With DD-RSH-CAM, we obtain for C_O in cubic STO (remark: this charge state isn't settled) a nearest-neighbour distance dNN of C (neighbour: O), charge +6 of 1.26 Å and an off-center distance of the C dopant, charge state +6 of 2.59 Å.